First-principles data

Q: What does DFT (PBE) give for Nb2O10PTa in P-4 (remark: doubtful: it includes the strain energy of another functional's geometry)?
A: The heat of formation is -2.49 eV atom⁻¹.

Q: What does DFT (PBE) give for Cd4S3Se in Cm (-1.5% biaxial strain in the (001) plane)?
A: The E_strain is 2.906 meV per atom and the average in-plane normal stress (+ tensile, − compressive) is -1.022 GPa.

Q: What does r2SCAN+rVV10 give for PbSSeSn in Amm2 (-3% uniaxial strain along [100], other dimensions held) (remark: doubtful)?
A: The direction-averaged hole mass mh (harmonic mean) is 0.153 m0.

Q: What does revPBE give for O6SnSrTi2 in Amm2?
A: The heat of formation is -2.66 eV atom⁻¹.

Task: estimate the DFT (PBEsol) result for Cu3PSb in P-6m2 (at 15 GPa).
Answer: cell length a 3.771 Å, c-axis length 6.589 Å, mass density 7.028 g/cc, average nearest-neighbour interatomic distance 2.189 Å, min. P–1NN distance 2.093 Å and maximum distance from P to its first-shell neighbors 2.177 Å

Q: What does PBE+D3(BJ) give for CuGaSTe in I212121 (-1.6% biaxial strain in the (010) plane) (remark: doubtful: the gap is so narrow that the bands may be inverted)?
A: The direction-averaged hole mass mh (harmonic mean) is 0.126 m0.

Q: What does DFT (PBEsol) give for cubic CdS in F-43m (remark: doubtful)?
A: The mean electronic dielectric constant ε∞ is 6.434 and the isotropically averaged refractive index n(λ → ∞) is 2.537.
Experiment gives it an electronic permittivity of 5.27 (zincblende) and a refractive index of 2.5 (hawleyite, at 589 nm).

Q: What does DFT (PBEsol) give for GaIn2P3 in I-4m2 (on the lattice of In2GaAs3)?
A: The Poisson's ratio from the Hill-averaged bulk and shear moduli is 0.173, the longitudinal sound speed in the polycrystalline material is 4.561 km/s, the polycrystalline shear wave velocity is 2.868 km/s and the elastic Debye temperature θD is 315.9 K.

Task: estimate the r2SCAN meta-GGA result for AsBaPSn2 in P4mm.
Answer: cell length a 5.156 Å, c-axis length 6.414 Å, mass density 4.680 g/cc, average nearest-neighbour interatomic distance 2.794 Å, min. Ba–1NN distance 3.098 Å and maximum distance from Ba to its first-shell neighbors 3.316 Å

Q: What does DFT (PBEsol) give for cubic perovskite I3PbRb?
A: The lowest q = 0 optical phonon frequency ν_opt (minus sign if imaginary) is -31.99 cm⁻¹.

Q: What does PBE0@PBE give for wurtzite MgTe in P63mc (+1.2% biaxial strain in the (0001) plane)?
A: The theoretical band gap Eg is 3.81 eV.
Experiment gives unstrained MgTe (β, wurtzite, P63mc) a band gap of 3.49 eV (direct).

Task: estimate the DFT (PBEsol) result for B2 CoHf (at 4 GPa) (remark: not the ground state).
Answer: N(E) within ~0.2 eV of EF 1.012 states/eV per atom, average Fermi velocity 3.757 10⁵ m/s, spin polarization around the Fermi energy -11.77 % and bulk resistivity × MFP, directional mean 6.449 10⁻¹⁶ Ω m²